First-principles data

Crystal & Symmetry & System & Theory & Remark & Result \\
\hline
FeF4 & Cmmm & - & rVV10 & not the ground state & highest zone-centre vibration of the computed cell 749.7 cm⁻¹ \\
AlGaTe3 & Cc & +2% biaxial strain in the (100) plane, other dimensions held & mTASK & - & calculated smallest direct gap 1.548 eV \\
ZnFeY2C & P4/mmm, No. 123 & - & optB86b-vdW & - & density of states within about 0.2 eV of the Fermi level 0.419 states/eV per atom \\
FeTeSe & Pmn21, No. 31 & - & DFT-PBEsol & - & shear modulus (Hill average) 88.76 GPa; Young's modulus (Hill average) 214.4 GPa; Poisson's ratio (Hill average) 0.208; longitudinal speed of sound in a polycrystal 5.478 km/s; transverse speed of sound in a polycrystal 3.327 km/s; elastic Debye temperature 416.7 K \\
Pt2GeSi & Fm-3m & on the lattice of Ru2GeSi & DFT (r2SCAN) & - & density of states within about 0.2 eV of the Fermi level 0.277 states/eV per atom; mean Fermi velocity 10.75 10⁵ m/s \\
Cd3Zn2SeS4 & Cm, No. 8 & - & DFT (r2SCAN) & - & calculated band gap 1.69 eV \\
MoW3S4Te4 & P3m1, No. 156 & -3% biaxial strain in the (0001) plane & rVV10 & without LO-TO splitting & highest zone-center phonon frequency 406 cm⁻¹ \\
GaPt2Ti2Sb & I-42d, No. 122 & - & DFT (LDA) & - & volume 18.2 Å³ per atom \\
Te2Se & P63mc, No. 186 & +1% uniaxial strain along [1-100] & r²SCAN+D3(BJ) & without LO-TO splitting & highest zone-center phonon frequency 202 cm⁻¹ \\
Sn2BaTl2Te4 & C2/m, No. 12 & +3% uniaxial strain along [010] & MACE-MPA-0 (machine-learned potential) & - & energy relative to the unstrained cell 2.545 meV/atom; uniaxial stress, positive in tension 0.683 GPa \\
Zn4MgSe2Te3 & I-4m2, No. 119 & +1.2% uniaxial strain along [001] & DFT (r2SCAN) & - & energy relative to the unstrained cell 0.496 meV/atom; uniaxial stress, positive in tension 0.498 GPa \\
Al4BNAs4 & R3m & - & PBEsol+D3(BJ) & doubtful: it includes the strain energy of another functional's geometry & formation energy -0.21 eV per atom \\
LuH2Cl & R-3m, No. 166 & - & DD-r²SCANH & - & calculated smallest direct gap 3.471 eV \\
Zr2Hf2CN3 & P4/mmm, No. 123 & - & r²SCAN-L & - & volume 12.0 Å³ per atom \\
Ga2Zn2Mg2Sr & R-3m, No. 166 & - & PET-OMat-S (machine-learned potential) & - & formation energy -0.27 eV per atom \\
PtLa2 & I4/mcm, No. 140 & - & DFT (r2SCAN) & - & density 8.834 g/cm³; mean distance to the nearest neighbour 3.131 Å; lattice constant a 7.175 Å; lattice constant c 6.907 Å; mean distance from the Pt site to its 10 nearest neighbours 3.196 Å \\